one Ca atom on free-standing graphene with a divacancy rebuilt as three pentagons and three heptagons by HSE06+rVV10 on r2SCAN+rVV10 geometries (remark: the same calculation in r2SCAN+rVV10 missed its lab check) => binding energy at the most stable site, relative to the free atom (positive = bound) 3.23 eV, ΔETS for atom permeation, referenced to the gas-phase atom 5.62 eV, energy at the most stable site relative to an adatom on the pristine sheet -2.33 eV, energy of the penetration transition state referenced to the adatom on the pristine sheet 6.52 eV
amorphous Si3N4 with 4.3 NH2 and 4.3 NH per nm², reaction NH2* + aniline → NHPh* + NH3, 1.16 nm² cell, gas at 10 Pa by transition-state theory on r2SCAN+rVV10 (remark: this method missed its lab check on sticking probabilities; its edge-sharing tetrahedra may be unusually reactive; one patch of a glass that a learned potential made; the adsorbed and transition states count from slightly different forms of the surface; the slab has a lower form; with estimated vibrations) => log10(r_net / s⁻¹) per site at 150 °C, competing reactions neglected -13.2, log10(r_net / s⁻¹) per site at 250 °C, competing reactions neglected -11.0, log10(r_net / s⁻¹) per site at 350 °C, competing reactions neglected -9.4, log10(r_net / s⁻¹) per site at 450 °C, competing reactions neglected -8.3
amorphous In-Ga-Zn-O (In:Ga:Zn = 1:1:2), Zn atom (bonded to 5 O at 1.92 to 2.33 Å), sample 4, generated by quenching, no defect introduced by LAK on r2SCAN geometries (remark: such values missed their lab check; a learned potential made the glass; the sign means little, as η is near 1) => C_Q(⁶⁷Zn) 26.8 MHz
4H-SiC (P63mc), Mn on Si's site, 4H polytype, charge 0, spin 3/2, on the hexagonal site of Si, about C3v symmetry, nucleus: Si with 4 C at 1.87 to 1.89 Å, 3.12 Å from the atom with the most spin, mean of 3 alike by hybrid DFT (HSE06) (remark: may be spin-contaminated; the isotropic part lacks core polarization) => isotropic HFCC of ²⁹Si -14.7 MHz, axial spin-dipolar term b of the ²⁹Si A-tensor (A∥ = a_iso + 2b) -1.08 MHz
NH/Ir(211), supercell area of 1.09 nm² by rev-vdW-DF2 => work function at a coverage of 0.9 per nm² 5.17 eV, Bader net charge per adsorbed species (mean) at 0.9/nm² -0.50 e, work function at a coverage of 3.7 per nm² 4.40 eV, Bader net charge per adsorbed species (mean) at 3.7/nm² -0.52 e, work function at a coverage of 5.5 per nm² 3.95 eV, Bader net charge per adsorbed species (mean) at 5.5/nm² -0.54 e
La3Pd4 (R-3), r2SCAN structure by LAK + Boltzmann transport with a constant relaxation time (remark: the same calculation in r2SCAN missed its lab check on Hall coefficients for a constant mean free path; the mean Hall coefficient's sign depends on the scattering that is assumed; so anisotropic that a polycrystal's value can lie far from the mean) => ordinary Hall effect (OHE) coefficient in a weak a-axis magnetic field at 295 K (negative for electrons) 1.13 ×10⁻¹⁰ m³/C, ordinary part of the weak-field Hall coefficient at 295 K for H//c (RH < 0 if electron-like) 5.88 ×10⁻¹⁰ m³/C, orientationally averaged weak-field ordinary Hall coefficient at 295 K 2.71 ×10⁻¹⁰ m³/C
low-cristobalite SiO2 (101) facet terminated by single silanols at 4.9/nm², Ta atom (in C10H29N4Ta; bonded to 4 N, and to O of the surface) of reacted Ta(NtBu)(NMe2)3 (turned into C10H29N4Ta (with H2 from the slab, on O)), 0.61 nm⁻² coverage by PBEsol ΔSCF on r2SCAN+rVV10 geometries (remark: its lab check passed, but had no case like this; its calibration, in a metal, may not carry over; other products may be lower; less sure for a transition metal in a compound) => Ta 4f7/2 binding energy (referenced to the vacuum level of the adsorbate-free surface, calibrated to one measured line) 30.04 eV
amorphous In-Ga-Zn-O (In:Ga:Zn = 5:1:6), Ga atom (with a share of the trapped electrons; neighbours O at 1.86, 1.89 and 1.90 Å; nearest metal In at 2.59 Å; 1.49 Å from the defect) at an O vacancy (charge 0; the missing O was bonded to 2 In and 1 Ga; nearest metals Ga at 1.5 Å, In at 1.8 Å, Zn at 3.2 Å, In at 3.3 Å and Zn at 3.4 Å) by DFT (r2SCAN) (remark: a learned potential made the glass; includes a lasting rearrangement of the glass) => number of s electrons gained within the atom's sphere on introducing the defect 0.06
Pca2_1 ZrO2:(La,Ce) with 6.25% La and 3.12% Ce on the cation sublattice and 1.56% charge-compensating V_O on the O sublattice, 0 GPa, Zr29La2CeO63 quasirandom supercell, single configuration, single domain, 1-axis on the long axis, 3-axis on the polarization vector as defined from cubic fluorite by r2SCAN+rVV10 => e33 (clamped-ion) 0.59 C/m², internal-strain contribution to the piezoelectric constant e33 -2.27 C/m², clamped-ion elastic constant C33 408 GPa
Mo3Si (Pm-3n), (100) surface, outer planes as cut: Mo/Mo2Si/Mo/Mo2Si at depths of 0.0/1.2/2.4/3.7 Å by r2SCAN+rVV10//rev-vdW-DF2 (remark: not checked against measurements) => surface energy (at mid-range chemical potentials) 3.49 J/m2
Hf0.5Zr0.5O2 (T phase, P42/nmc symmetry), epitaxially strained to the (101) plane of the polar phase at +2% biaxial strain, in its own lowest-energy orientation, single Hf16Zr16O64 SQS by DFT-LDA (remark: the same calculation in r2SCAN+rVV10 missed its lab check; the tetragonal cell is distorted, and is tetragonal only on average) => ⟨ε^S⟩, static relative permittivity 34.3, clamped out-of-plane static dielectric constant, with the fourfold axis tilted about 45° from the normal 28.6, lowest eigenvalue of the clamped static dielectric tensor 19.8, middle eigenvalue of the static dielectric tensor at fixed strain 39.1, ε_max^S (static, largest principal value) 44.0
Zn5Ca (No. 191) by DFT (r2SCAN) (remark: not checked against measurements) => ballistic conductance per unit area across the (0001) plane 0.571 ×10¹⁵ S/m², ballistic conductance per unit area across the (10-10) plane 0.560 ×10¹⁵ S/m², ballistic conductance per unit area across the (11-20) plane 0.589 ×10¹⁵ S/m², ballistic conductance per unit area across the (10-11) plane 0.655 ×10¹⁵ S/m², direction-averaged specific Sharvin conductance 0.625 ×10¹⁵ S/m²
amorphous InGaZnO4 of low density (4.75 g/cm³), In atom (neighbours O at 2.04, 2.06, 2.13, 2.18 and 2.31 Å; nearest metal Ga at 2.92 Å; 4.5 Å from the defect) at an O vacancy (charge +1; the missing O was bonded to 1 In and 3 Zn; nearest metals In at 2.1 Å, Zn at 2.1 Å, Zn at 2.4 Å, Zn at 3.0 Å and Zn at 3.1 Å) by DFT (r2SCAN) (remark: a learned potential made the glass; it may ionize in a larger cell; this form is never the stable one in HSE06) => atomic s spin population ρs in the PAW sphere 0.008 electrons, on-site p spin magnetisation within the PAW radius 0.003 electrons, d component of the site-projected spin magnetisation (PAW sphere) 0.000 electrons
antipolar Pbca phase of HfO2 with 6.25% of the cations replaced by Al, another 3.12% by Si and 1.56% of the O atoms removed for charge compensation, no applied stress, one SQS realization with cell contents Hf29Al2SiO63 by r2SCAN+rVV10 => effective coordination number of O 3.2, mean O bond length 2.084 Å
Hf0.5Zr0.5O2:In (Pca2₁, 12.5% cation-site substitution, 3.12% of O sites vacant for charge balance), no applied stress, one SQS realization with cell contents Hf14Zr14In4O62 by hybrid DFT (HSE06) => ⟨ε^S⟩, static relative permittivity 25.3, static dielectric tensor component ε11 at fixed strain, with 1 along the long axis a 19.2, κ along b (static, fixed strain) 25.1, polar-axis (c) static dielectric constant, strain-clamped 31.5
gaseous CoBr2, name: cobalt dibromide by B2GP-PLYP-D3(BJ)//ωB97X-D3(BJ) (remark: not checked against measurements) => vertical IP 10.08 eV, vertical first electron affinity 2.86 eV, EA (adiabatic) 2.91 eV, anion vertical electron detachment energy (VEDE) 2.99 eV